First-principles data

A two-dimensional (2D) nanosheet of GaInSSe in R3m, #160 (number of layers: 3) was studied in PBE+D3(BJ) (remark: doubtful), where its E_vac − E_VBM equals 4.85 eV.
the (110) chalcopyrite copper gallium telluride surface (d_slab = 6.5 Å) was studied in GGA-PBE, where its E_vac − E_VBM equals 4.93 eV.
the (001) scheelite-type bismuth arsenate surface (d_slab = 8.9 Å) was studied in HSE06@PBE, where its E_vac − E_VBM equals 8.30 eV.
A (10-10)-oriented surface of lonsdaleite (carbon) in P6_3/mmc, #194 (slab thickness 4.4 Å, H-passivated) was studied in r²SCAN, where its E_vac − E_VBM equals 3.68 eV.
The (110) surface of zinc-blende CuCl in F-43m (11.2 Å film) was studied in GGA-PBEsol, where its E_vac − E_VBM equals 5.40 eV.
the (100) α-tungsten trioxide surface in P4/ncc, #130 (d_slab = 10.7 Å) was studied in GGA-PBE, where its E_vac − E_VBM equals 8.61 eV.
When GaAs (F-43m) is measured, the ionisation energy is 5.5 eV (photoemission threshold). The (11-20) surface of wurtzite GaAs in P63mc (10.1 Å film) was studied in GGA-PBE, where its E_vac − E_VBM equals 5.12 eV.
A two-dimensional (2D) nanosheet of SnGeSe2 was studied in GGA-PBEsol, where its E_vac − E_VBM equals 4.38 eV.
the (100) rutile-type zirconia surface in P4_2/mnm, #136 (d_slab = 9.8 Å) was studied in GGA-PBEsol, where its E_vac − E_VBM equals 7.57 eV.
Within revTPSS, the (110) SnTiS4 surface in Imma, #74 (d_slab = 7.5 Å) is found to have an E_vac − E_VBM of 6.13 eV.
Within PBE+D3(BJ), the (11-20) surface of rhombohedral Al4C3 in R-3m (8.3 Å film) is found to have an E_vac − E_VBM of 4.73 eV.
Within PBE+D3(BJ), a two-dimensional (2D) nanosheet of In4Te2SeS in Pm, #6 (1 ML) (remark: doubtful) is found to have an E_vac − E_VBM of 5.17 eV.
A (010)-oriented surface of Ca2PbO4 (calcium plumbate) in Pbam, #55 (d_slab = 9.7 Å) was studied in HSE06@PBE, where its E_vac − E_VBM equals 6.19 eV.
the (010) AlGa2As2Sb surface in Imm2, #44 (d_slab = 8.3 Å) was studied in GGA-PBEsol, where its E_vac − E_VBM equals 4.79 eV.
A (110)-oriented surface of YVO4 (yttrium orthovanadate) in I4_1/amd, #141 (d_slab = 10.1 Å) was studied in LDA+U, where its E_vac − E_VBM equals 7.64 eV.
Within GGA-PBEsol, the (11-20) InAgSSe surface in R3m, #160 (d_slab = 3.8 Å) is found to have an E_vac − E_VBM of 6.11 eV.
the (010) GaInS3 surface in Cm, #8 (d_slab = 5.7 Å) was studied in HSE06@PBE, where its E_vac − E_VBM equals 6.76 eV.
Within HSE, the (100) NbScSi2 surface in Pmn2_1, #31 (d_slab = 3.7 Å) (remark: doubtful: the step to a band edge, which was taken from another method's bands, may not hold here) is found to have an E_vac − E_VBM of 4.17 eV.
Within GGA-PBEsol, a two-dimensional (2D) nanosheet of Mo4SeS5Te2 (remark: doubtful) is found to have an E_vac − E_VBM of 5.38 eV.
A sheet of MoSeTe in P-3m1 (1 layer) was studied in PBE0@PBE (remark: doubtful), where its E_vac − E_VBM equals 6.01 eV.
Within r²SCAN+rVV10, the (11-20) surface of In2GaAl2As5 in R3m (6.2 Å film) is found to have an E_vac − E_VBM of 5.40 eV.
As measured, AlAs (F-43m) has an ionisation energy of 6 eV. the (10-10) WZ aluminum arsenide surface (d_slab = 14.0 Å) was studied in HSE06@PBE, where its E_vac − E_VBM equals 5.71 eV.
A two-dimensional (2D) nanosheet of SnSSe in P2_1/m, #11 (number of layers: 2) was studied in PBE+D3(BJ), where its E_vac − E_VBM equals 6.03 eV.
the (100) monoclinic gallium oxide surface (d_slab = 11.9 Å) was studied in HSE06@PBE, where its E_vac − E_VBM equals 8.39 eV.
Within revPBE, the (11-20) Li2GeWO6 surface in R-3, #148 (d_slab = 10.1 Å) is found to have an E_vac − E_VBM of 6.37 eV.
A (001)-oriented surface of HfZrO4 (HZO) in P2_1, #4 (d_slab = 15.6 Å) was studied in PBE0@PBE, where its E_vac − E_VBM equals 6.12 eV.
Experimentally, CuI (F-43m) has an ionisation energy of 6 eV (photoemission threshold). Within PW91, the (10-10) wurtzite copper(I) iodide surface (d_slab = 3.6 Å) is found to have an E_vac − E_VBM of 4.59 eV.
the (001) B1 lead selenide surface (d_slab = 12.2 Å) was studied in PW91, where its E_vac − E_VBM equals 4.41 eV.
Within HSE06@PBE, the (11-20) AlGaN2 surface in R3m, #160 (d_slab = 4.7 Å) is found to have an E_vac − E_VBM of 6.24 eV.
Within GGA-PBE, a (11-20) film of CdHgS2 (about 8 Å thick ({110} on the underlying cubic axes)) is found to have an E_vac − E_VBM of 5.81 eV.
the (11-20) CuAgCl2 surface in P3m1, #156 (d_slab = 7.9 Å) was studied in GGA-PBEsol, where its E_vac − E_VBM equals 5.51 eV.
Within r²SCAN, a two-dimensional (2D) nanosheet of FeCr2InO4Cl4 (remark: not the ground state; doubtful) is found to have an E_vac − E_VBM of 6.35 eV.